Compound; Symmetry; Theory; Result
Y4PO4I; C2/m; MACE-MPA-0 (machine-learned potential); volume 18.7 Å³ per atom
TaW3Mo2; Cm; DFT-r2SCAN; "shortest distance from Mo to its first shell of neighbours 2.738 Å; longest distance from Mo to its first shell of neighbours 2.773 Å"